DFT results

Compound, System, Theory, Length of the N-C bond before it breaks [Å]
GaN(0001)-(2×2) with N_ad atoms on an otherwise H-covered surface, "reaction C2H5* → C2H5(g) (desorption of a radical) at a surface N adatom, co-adsorbed H on an adjacent Ga, slab supercell with 1.05 nm² surface area per side", r2SCAN+rVV10, 1.48